Formula & Symmetry & Theory & Electronic DOS in a window of about ±0.2 eV centered on the Fermi energy [states/eV per atom] & Mean Fermi velocity ⟨v$_{F}$⟩ [10⁵ m/s] & Shear modulus (VRH average) [GPa] & Modulus of elasticity (Hill average) [GPa] & Poisson's ratio ν$_{H}$ in the Hill approximation & Polycrystalline longitudinal sound velocity [km/s] \\
\hline
NbPt & Pmma & PBEsol & 0.813 & 4.287 & 121.5 & 314.8 & 0.295 & 5.267 \\